* hafnium oxide (HfO2) (Pca21), point defect Mg(Hf), charge -1, spin 1/2, about C1 symmetry, nucleus: O with 1 Mg at 2.11 Å and 2 Hf at 2.24 to 2.26 Å, with the most spin: DD-PBE0 on HSE06 geometries (remark: this charge is never the stable one; the electron may be partly the host's own) isotropic ¹⁷O HFCC -44.5 MHz, electron–nuclear dipolar coupling constant T for ¹⁷O (A∥ = A_iso + 2T) -124 MHz, ¹⁷O quadrupolar coupling constant CQ -14.2 MHz, integrated spin magnetization in the atom's Voronoi volume 0.833 electrons
* theta-alumina, (Mg(Al) + V(O)) complex, charge 0, spin 1/2, on the O site with 3 Al at a mean 1.83 Å and the Al site with 6 O at a mean 1.93 Å, about C1 symmetry, nucleus: O with 4 Al at 1.78 to 1.99 Å, 1.78 Å from the atom with the most spin: DD-PBE0 on HSE06 geometries (remark: this charge is never the stable one) isotropic ¹⁷O HFCC -18.2 MHz, electron–nuclear dipolar coupling constant T for ¹⁷O (A∥ = A_iso + 2T) -3.44 MHz, ¹⁷O quadrupolar coupling constant CQ -1.12 MHz, integrated spin magnetization in the atom's Voronoi volume 0.019 electrons
* ordered Hf0.5Zr0.5O2 (Pc), (Ga(Hf) + V(O)) complex, polar orthorhombic phase, Hf and Zr in alternate (001) planes, charge -2, spin 1/2, on the O site with 2 Hf and 1 Zr at a mean 2.11 Å, about C1 symmetry, nucleus: O with 2 Hf at 2.11 to 2.25 Å and 2 Zr at 2.16 to 2.20 Å, 2.2 Å from the atom with the most spin: PBEsol on HSE06 geometries isotropic ¹⁷O HFCC -4.92 MHz, electron–nuclear dipolar coupling constant T for ¹⁷O (A∥ = A_iso + 2T) -4.78 MHz, ¹⁷O quadrupolar coupling constant CQ 1.03 MHz, integrated spin magnetization in the atom's Voronoi volume 0.060 electrons
* monoclinic zirconia, point defect Y(Zr), charge 0, spin 1/2, about C1 symmetry, nucleus: O with 3 Zr at 2.06 to 2.18 Å, 2.68 Å from the atom with the most spin: r²SCAN on HSE06 geometries (remark: a lower, rearranged state exists; in a test radical the isotropic part was over 25% off the all-electron value) isotropic ¹⁷O HFCC -14.1 MHz, electron–nuclear dipolar coupling constant T for ¹⁷O (A∥ = A_iso + 2T) -13.8 MHz